Calculated properties

## bare non-crystalline Al2O3, recoil ejection of O from the surface, individual trajectory of oxygen recoiling perpendicularly outward from 0.71 Å below the slab's highest atom, initial kinetic energy 12.44 eV, 3 O–Al bonds to the surface, 0 K, 1.11 nm² cell
r²SCAN molecular dynamics results
remark: a learned potential made the glass
magnetic moment within the O's atomic spheres (at 4.48 fs): 0.00 μB
magnetic moment within the O's atomic spheres (at 9.44 fs): 0.00 μB
magnetic moment within the O's atomic spheres (at 14.34 fs): 0.00 μB
magnetic moment within the O's atomic spheres (at 21.62 fs): 0.46 μB
magnetic moment within the O's atomic spheres (at 30.29 fs): 1.20 μB
magnetic moment within the O's atomic spheres (at 40.03 fs): 1.32 μB

## rearranged form of fluorinated wurtzite ZnO(10-10), with F, recoil ejection of O from the surface, kick 25° from the outward normal at a random open azimuth to the O atom, which has 3 O-Zn bonds to the surface and lies 1.73 Å below the highest atom, 1.34 nm² cell at 0 K, one trajectory after a recoil of 7.681 eV
r²SCAN molecular dynamics results
magnetic moment within the O's atomic spheres (at 6.72 fs): 0.00 μB
magnetic moment within the O's atomic spheres (at 13.41 fs): 0.00 μB
magnetic moment within the O's atomic spheres (at 22.23 fs): 0.55 μB
magnetic moment within the O's atomic spheres (at 35.85 fs): 1.32 μB
magnetic moment within the O's atomic spheres (at 55.68 fs): 1.50 μB
magnetic moment within the O's atomic spheres (at 81.44 fs): 1.56 μB